Calculated properties

| Compound | Symmetry | Case | Functional | Remark | Result |
|---|---|---|---|---|---|
| Ge2H6O2S | #63 | - | r2SCAN+D3(BJ) | - | electron band mass 0.78 m_e |
| pyrite-type iridium diselenide | - | - | hybrid DFT (HSE06) | - | DOS within ~0.4 eV of E_F 0.657 states/eV per atom; VRH shear modulus G 68.65 GPa; Young's modulus E in the Hill approximation 179.6 GPa; elastic stiffness constant C11 269.7 GPa; elastic stiffness constant C12 98.59 GPa; elastic stiffness constant C44 59.22 GPa |
| Al6As3GaSb4 | #160 | -1.5% biaxial strain in the (0001) plane | TM | - | theoretical minimum vertical band gap 0.582 eV |
| ordered Nb3In0.25Al0.75 | #47 | - | DFT (r2SCAN) | - | V/N 18 A^3/atom |
| cesium vanadium trichloride | #194 | +1.5% biaxial strain in the (0001) plane, other dimensions held | hybrid DFT (HSE06) | doubtful: the run may have ended in a false, metastable or unconverged electronic or spin state | theoretical bandgap energy 0.0 eV |
| CoSbTa5V | #25 | - | r2SCAN+rVV10 | - | DOS within ~0.2 eV of E_F 0.877 states/eV per atom; near-E_F spin polarization 27.82 %; largest on-site spin moment 1.507 μ_B |
| CdPb2S5Sn2 | #166 | -0.5% biaxial strain in the (0001) plane | PET-OMat-S (machine-learned potential) | - | V/N 25 A^3/atom |
| ordered Rb0.5Cs2.5As | #156 | - | DFT-PBEsol | - | minimum optical phonon frequency ω_min at the Γ point (imaginary modes negative) 22.20 cm-1 |
| xenon | #194 | - | r2SCAN+D4 | - | V/N 62 A^3/atom |
| hcp copper | #194 | +3% biaxial strain in the (0001) plane | ADP (force field) | without LO-TO splitting | ω_max(Γ) 266 cm-1 |
| LaOSc | #129 | on the lattice of LaAlO | DFT (r2SCAN) | - | bulk elastic modulus 80 GPa |
| Al3HfPd4 | #166 | -2% biaxial strain in the (0001) plane | MS-B86bl | - | DOS within ~0.2 eV of E_F 0.502 states/eV per atom |